First-principles data

Cd(pyz)2(NbOF₅) under −2% strain by r²SCAN-D4 geometry with van der Waals radii => free diameter at the neck 4.09 Å
Mg(aminopyrazine)(pyrazine)SiF6 by our DFT code (rVV10) => free diameter at the neck 3.10 Å, binding of CO2 50.6 kJ/mol, binding of C2H2 60.3 kJ/mol, binding of Xe 45.9 kJ/mol
Mn(pyz)2(SnF₆) under −0.4% strain by r²SCAN-D4 geometry with van der Waals radii => free diameter at the neck 4.02 Å
Mg(pyz)2(NbOF₅) under +0.65% strain by r²SCAN-D4 geometry with van der Waals radii => free diameter at the neck 3.50 Å
Zn(pyz)2(SiF₆) under −1.5% strain by VASP (PBE-D3) => free diameter at the neck 3.31 Å, binding of CO2 52.1 kJ/mol, binding of C2H2 54.1 kJ/mol, binding of Xe 32.2 kJ/mol
Cd(pyz)2(NbOF₅) under −0.5% strain by our DFT code (PBE-D4) => free diameter at the neck 4.28 Å, binding of CO2 39.7 kJ/mol, binding of C2H2 40.4 kJ/mol, binding of Xe 36.7 kJ/mol